First-principles data

IrSi₂ (No. 225)
functional: DFT-HSE06
formation energy: -0.60 eV/atom

KAgO₂ (No. 47)
functional: LDA (VWN)
hole mass (harmonic mean over directions): 1.873 m_e